{"compound": "AuPS2", "space_group": "Pm", "system": "(100) in-plane biaxial strain of -1%", "method": "vdW-DF2", "volume [Å³ per atom]": 25}
{"compound": "Sb3GaSe4Te2", "space_group": "Cm", "method": "PET-OMAD-S+D3(BJ) (machine-learned potential)", "Poisson's ratio (Hill average)": 0.333}
{"compound": "In2GaNSb2", "space_group": "P3m1", "system": "(11-20) in-plane biaxial strain of +3%", "method": "r2SCAN+SOC", "volume [Å³ per atom]": 27}
{"compound": "La2Ge2Se", "space_group": "R-3m", "system": "+2.25% shear, axes [0001] and [11-20]", "method": "r²SCAN", "lowest optical phonon at the zone centre (negative if imaginary) [cm⁻¹]": 85.29}